* FeB-type hafnium monosilicide, neutral Hf self-interstitial (Hf_i), supercell of 32 atoms: GGA-PBEsol average DOS within approximately ±0.4 eV of the Fermi level 0.391 states/eV per atom
* SnGeSi2O8 [P1, No. 1]: HSEsol calculated E_gap 4.69 eV
* SnCuAg2 [P2_1/m, No. 11]: RPBE (remark: doubtful: it includes the strain energy of another functional's geometry) formation energy per atom 0.11 eV/atom
* Ag2Cu3Mg3 [C222, No. 21]: EAM (force field) mean atomic volume 17.1 Å³/atom
* WTa2N3 [P-62m, No. 189]: GGA-PBEsol (remark: without LO-TO splitting) highest phonon wavenumber at q = 0 (without LO–TO splitting) 679 1/cm
* InAlK2Te4 [I-42m, No. 121]: r2SCAN meta-GGA me* 0.36 m_0
* Ru2GeSi [P2_1, No. 4]: GGA-PBEsol (remark: without LO-TO splitting) highest phonon wavenumber at q = 0 (without LO–TO splitting) 435 1/cm
* Sc4InN5 [I4/mmm]: GGA-PBEsol (remark: doubtful: the gap is so narrow that the bands may be crossed or inverted) calculated direct gap Eg,dir 0.107 eV